Computed values

Formula & Space group & System & Functional & Remark & Result \\
\hline
LaNbPO & P4/nmm & - & r²SCAN & - & lattice constant a 4.047 Å; lattice constant c 9.262 Å \\
Sr2MgIr3Sb4 & P-4m2 & neutral antimony vacancy (VSb) (site 1 of 3), 30-atom supercell, referenced to the pure elements & r2SCAN+SOC & doubtful: it includes the strain energy of another functional's geometry & defect formation energy 2.49 eV \\
GeBiTe3 & P2_1/m & free-standing 2D crystal, number of layers: 1 & rVV10 & doubtful & density of states within about 0.2 eV of the Fermi level 0.701 states/eV per atom \\
NbWMo3 (110) surface & I4mm & 8.9 Å thick film & HSE03+SOC & - & density of states within about 0.2 eV of the Fermi level 0.653 states/eV per atom \\